Calculated properties

We ran r²SCAN+rVV10 on a CaTiO3/CaHfO3 superlattice (perovskite structure, (111) orientation) (2 and 2 cation planes in turn, stress-free, space group Pc) (remark: not checked against measurements) and found that its maximum O displacement from the ideal position is 0.66 Å.